- ordered Nb3Al0.5Ga0.5 [Pm-3, No. 200]: PBEsol mean density of states in a window of roughly ±0.4 eV centred on EF 1.242 states/eV per atom